Simulation summary

* low-density a-InGaZnO4 model with ρ = 5.24 g·cm⁻³, O atom (neighbours Zn at 1.95 Å (which has 4 O), Zn at 1.96 Å (3 O), Zn at 2.05 Å (3 O), In at 2.13 Å (5 O); 3.35 Å from the defect) at an O vacancy (charge 0; the missing O was bonded to 1 In and 2 Zn; nearest metals Zn at 1.6 Å, In at 1.8 Å, Zn at 2.1 Å, Zn at 3.8 Å and In at 4.0 Å): r²SCAN with a full core hole (remark: such values missed their lab check; a learned potential made the glass) O K-edge XAS onset shift vs. the same atom in the defect-free structure -0.07 eV, E_centroid(with defect) − E_centroid(without defect) for the same atom's O K-edge absorption 0.32 eV
* amorphous Ga-Zn-O with Ga:Zn = 1:1, O atom (neighbours Ga at 1.83 Å (which has 4 O), Zn at 1.92 Å (4 O), Zn at 2.00 Å (3 O); 3.23 Å from the defect) at an O vacancy (charge 0; the missing O was bonded to 4 Zn; nearest metals Zn at 1.8 Å, Zn at 1.8 Å, Zn at 1.9 Å, Zn at 3.0 Å and Ga at 3.3 Å): LAK with a full core hole on r²SCAN geometries (remark: such values missed their lab check; a learned potential made the glass) O K-edge XAS onset shift vs. the same atom in the defect-free structure -0.63 eV, E_centroid(with defect) − E_centroid(without defect) for the same atom's O K-edge absorption 0.03 eV